First-principles data

| formula | symmetry | system | functional | remark | result |
|---|---|---|---|---|---|
| triclinic ordered Mg$_{0.8}$Zn$_{0.2}$In | P-1, #2 | neutral V$_{In}$ defect (next to 4 In, 7 Mg and 1 Zn), supercell of 30 atoms | LDA | - | DOS near E$_F$ (about ±0.4 eV) 0.392 states/eV per atom |
| rock-salt HfN | - | Re$_{Hf}$ defect, 1 out of 16 | MS-PBEl | doubtful: it includes the strain energy of another functional's geometry | substitution energy E$_{sub}$ 5.14 eV |
| In3Ga2AlP4Sb2 | Cm | - | SOGGA | - | alloy formation enthalpy from the Cm parent compounds In$_5$AlP$_4$Sb$_2$ and Ga$_5$AlP$_4$Sb$_2$ 21.84 meV per atom |
| trigonal BaMnS$_2$O$_8$ | P321, #150 | neutral Li$_{i}$ defect, supercell of 36 atoms | r2SCAN | - | maximum host-atom displacement 0.287 angstrom |